Computed values

| Formula | System | Theory | Remark | Result |
|---|---|---|---|---|
| H_i defect in amorphous Ga-Sn oxide, cation ratio Ga:Sn = 1:1 | site-averaged, Fermi level at the conduction band minimum (n-type limit), ½H2 reference | DD-PBE0 | a learned potential made the glass; not checked against measurements; some of its traps are shallow in r2SCAN, and may ionise in a larger cell | energy required to form the defect in charge state -1 -0.35 eV |
| atomic Mo coadsorbed with a pre-existing O adlayer (5.9 atoms nm⁻²) on Si-terminated Mo3Si(110) | lateral cell area: 1.35 nm² | RPBE//rev-vdW-DF2 | the same calculation in rev-vdW-DF2 missed its lab check on clean surfaces; the layer rearranges into a higher form than its reference, and a lower one may exist | formation energy with solid elemental Mo as reference 0.74 eV; change in adsorption energy relative to the clean surface (positive = weaker binding) -0.35 eV |
| H adatom added to Al/Ir-terminated IrAl(110) precovered with H at 11.7 nm⁻² | lateral cell area: 1.02 nm² | r2SCAN+rVV10//rev-vdW-DF2 | the same calculation in rev-vdW-DF2 missed its lab check on clean surfaces | reaction energy of formation from gaseous H2 -0.69 eV; change in adsorption energy relative to the clean surface (positive = weaker binding) 0.04 eV |
| N adatom on Si-terminated CoSi2(111) at an N precoverage of 9.9 nm⁻² | lateral cell area: 1.12 nm² | RPBE//rev-vdW-DF2 | the same calculation in rev-vdW-DF2 missed its lab check on clean surfaces; the surface itself rearranges; the layer rearranges into a higher form than its reference, and a lower one may exist; may include a further rebuilding of the surface | ΔEf [NH3(g)/H2(g) reference] 0.60 eV; change in adsorption energy relative to the clean surface (positive = weaker binding) -1.17 eV |
| Al(C2H5)2Cp adsorbed on Al/Cu-terminated η2-CuAl(001) (axes b < c < a) | - | RPBE//rev-vdW-DF2 | the same calculation in rev-vdW-DF2 missed its lab check; an adsorbate's ring lies on the surface, and has nearly left its metal | formation energy (against Al(C2H5)2Cp(g)) 0.14 eV; formation energy with Al(s), CH4(g) and H2(g) as reference states 9.88 eV |
| interstitial H near the interface of Al2O3 on In-terminated InAs(001) | 0.9 Å into the amorphous Al2O3 from interface 2, the lower cation-terminated (001) face of InAs against Al2O3, bonded to 1 O at charge +1, bonded to 1 Al at charge -1, Fermi level at the VBM of InAs, against H2 molecules | r2SCAN meta-GGA | one site in one model; not converged with the cell's size; its depth differs with its charge; not checked against measurements | formation energy of the -1 charge state 1.44 eV |
| zinc interstitial near the heterointerface of an amorphous HfO2 film on amorphous InGaZn4O7 | 7.1 Å into the amorphous InGaZn4O7 from interface 2, bonded to 4 O + 1 Zn at charge +2, Fermi level at the VBM of amorphous InGaZn4O7, against hcp Zn | HISS | one site in one model; a hybrid's energy for a metal is a doubtful reference; not checked against measurements | formation energy of the +2 charge state -6.11 eV |
| O interstitial near the o-Hf0.5Zr0.5O2(100)/a-SiO2 interface | 0.4 Å into the orthorhombic Hf0.5Zr0.5O2 from interface 1, bonded to 1 Hf + 2 O at charge +2, bonded to 1 Hf + 1 Si + 1 Zr at charge -2, Fermi level at the VBM of orthorhombic Hf0.5Zr0.5O2, against O2 molecules | HSE06 hybrid DFT | one site in one model; not checked against measurements | formation energy of the +2 charge state -1.56 eV |
| oxygen interstitial near the heterointerface of an amorphous HfO2 film on amorphous InGa3Zn2O8 | 3.1 Å deep in a-HfO2 from interface 1, 1 Hf + 2 O bonded in charge state +2, 4 Hf bonded in charge state -2, EF = VBM of amorphous InGa3Zn2O8, O2-molecule chemical potential | r2SCAN meta-GGA | one site in one model; includes a wider rearrangement of the stack; not converged with the cell's size; its depth differs with its charge; not checked against measurements | formation energy of the -1 charge state 1.86 eV |
| H_i near the interface of Al0.5Ga0.5N grown pseudomorphically on GaN(0001) | 6.3 Å into the Al0.5Ga0.5N from interface 1, the Ga face, (0001), of GaN against Al0.5Ga0.5N, bonded to 1 Ga + 1 N at charge +1, bonded to 1 Al + 2 Ga at charge -1, Fermi level at the VBM of GaN, against H2 molecules | HSE06 hybrid DFT | one site in one model; the H stays a proton, with its electrons on the stack's own atoms; not checked against measurements | formation energy of the 0 charge state 2.97 eV |
| Cl on O's site in amorphous Ga-Zn oxide (Ga:Zn = 5:1) | at an O site originally bonded to Ga at 1.86 Å, Ga at 1.86 Å, Ga at 1.95 Å, Fermi level at the conduction band minimum, against ½Cl2 and ½O2 | r2SCAN meta-GGA | a learned potential made the glass; not checked against measurements; one site in one model; the ion has left its site, so it's more like an interstitial near a neutral vacancy | energy required to form the defect in charge state -1 2.04 eV |
| H2O/2OH defect from one additional water molecule in amorphous In-Ga-Zn-O (cation composition 2:1:2) | averaged over void-adjacent sites, EF at the CBM, relative to H₂O(g) | HISS | a learned potential made the glass; not checked against measurements, and a related check on crystals missed; without dispersion | formation energy, charge 0, as two hydroxyls -0.93 eV |